DFT results

r2SCAN meta-GGA predicts that CdSnTe2 (R-3m, rhombohedral) has a theoretical density of 6.697 g/cm³, an average distance from each atom to its closest neighbor of 3.088 angstrom, a lattice constant a of 4.420 angstrom, a c-axis lattice parameter of 21.38 angstrom and a Cd-site bond length averaged over the 6 nearest neighbours of 3.063 angstrom.

PET-OMat-S (machine-learned potential) predicts that CsVBr6 (C2/m) (remark: without LO-TO splitting) has a highest phonon wavenumber at q = 0 (without LO–TO splitting) of 231 cm⁻¹.

PET-OMat-S (machine-learned potential) gives Ga2AlAsSb2 (Imm2, orthorhombic) a formation energy per atom of -0.2 eV per atom.

r2SCAN meta-GGA predicts that AuAlSe2 (I-42d, tetragonal) has a theoretical density of 6.547 g/cm³, an average distance from each atom to its closest neighbor of 2.458 angstrom, a lattice constant a of 5.897 angstrom, a c-axis lattice parameter of 11.14 angstrom and an Au-site bond length averaged over the 4 nearest neighbours of 2.618 angstrom.

r2SCAN meta-GGA gives BaTiIrGa (F-43m, cubic) a formation energy per atom of 0.1 eV per atom.

revTPSS predicts that Nb2MnRu (Fm-3m, cubic) (remark: doubtful) has a density of electronic states g(E) within roughly 0.2 eV on either side of the Fermi level of 0.875 states/eV per atom.

vdW-DF-C09 predicts that NaLi2Lu3S6 (C2/m, monoclinic) has a formation energy per atom of -2.1 eV per atom.

DFT (PBEsol) predicts that Pb5S4Te (R-3m, rhombohedral) (+2% (11-20) biaxial strain) (remark: without LO-TO splitting) has a highest phonon wavenumber at q = 0 (without LO–TO splitting) of 222 cm⁻¹.

WC gives D019 Ni3In (uniaxial strain ∥ [1-100]: -2.4%, transverse dimensions constant) a net magnetic moment μ of 0.1 Bohr magnetons per atom.

r2SCAN meta-GGA predicts that NaAu2Cl3 (I4/mmm, tetragonal) has a formation energy per atom of -0.7 eV per atom.

BLYP gives CsRbAu2H6 (I-4m2) an atomic volume of 21 Å³ per atom.

EAM (force field) gives Mg2Pd (P-3m1, trigonal) a lowest ω_opt(Γ) (< 0 if imaginary) of 57.55 cm⁻¹.

r2SCAN meta-GGA predicts that RbHSe (rubidium hydroselenide) (P21/m, monoclinic) has a formation energy per atom of -0.8 eV per atom.

r2SCAN meta-GGA gives MgCd2Zn2Se5 (I-4m2, tetragonal) an atomic volume of 26 Å³ per atom.

r2SCAN meta-GGA predicts that TiAl (titanium monoaluminide) (P4/mmm, tetragonal) (in the unit cell of MnAl) has a lowest ω_opt(Γ) (< 0 if imaginary) of 398.6 cm⁻¹.

DFT (PBEsol) gives Ti3V3C2N4 (P3m1, trigonal) a formation energy per atom of -1.3 eV per atom.

r2SCAN meta-GGA predicts that TiRhPt (P63/mmc, hexagonal) has a lattice constant a of 4.337 angstrom, a c-axis lattice parameter of 5.427 angstrom, a theoretical density of 12.99 g/cm³ and an average distance from each atom to its closest neighbor of 2.574 angstrom.

Tersoff (force field) predicts that GeSi3 (R3m, rhombohedral) (-1.6% (0001) biaxial strain) has a strain-induced change in total energy of 7.017 meV/atom and a mean biaxial stress (tension positive) of -3.467 GPa.

HSE06 hybrid DFT gives ZrIn6 (Fm-3m, cubic) an atomic volume of 25 Å³ per atom.

DFT (PBEsol) predicts that Sc2In3N5 (Imm2, orthorhombic) (remark: doubtful) has an orientationally averaged effective hole mass (harmonic average) of 0.706 m₀.

DFT (PBEsol) gives AgSb3S6 (C2/m) a Hill shear modulus of 16.46 GPa, a Hill Young's modulus EH of 44.02 GPa, a Voigt-Reuss-Hill Poisson ratio ν_VRH of 0.337, a longitudinal sound velocity vl (polycrystalline) of 3.637 km/s, an isotropic aggregate VS of 1.803 km/s and a Debye temperature from elastic wave velocities of 215.6 K.

SevenNet-l3i5 (machine-learned potential) predicts that Cd2Y6Ga3Si (I4mm, tetragonal) has an incompressibility of 63 GPa.

HSE06 hybrid DFT gives Cd4SnSe5 (I4/mmm, tetragonal) a calculated E_gap of 0.0 eV.

HSE06 hybrid DFT gives Ga2STe2 (Imm2, orthorhombic) an atomic volume of 30 Å³ per atom.